{"compound": "bare (111)-oriented copper surface", "system": "surface Cu atom (bonded to 9 Cu, and to I of the adsorbate; 0.1 Å above the adsorbate-free surface's top heavy atom) beside intact adsorbed HI, surface coverage 1.14 nm⁻²", "method": "PBEsol ΔSCF on r2SCAN+rVV10 geometries", "remark": "its lab check passed, but had no case like this; at best metastable, as a reacted form is lower", "core-level Cu 2p3/2 binding energy (from the Fermi level, calibrated to one measured line) [eV]": 932.73, "core-level Cu 2p3/2 binding-energy shift (relative to the substrate's own line) [eV]": -0.08}